DFT results

PBEsol run on YSc4In3N8 (space group Pm), +2% (001) biaxial strain, out-of-plane dimension fixed finished: hole mass (harmonic mean over directions) = 0.535 m_e, energy relative to the unstrained cell = 13.22 meV/atom, mean in-plane stress, positive in tension = 8.642 GPa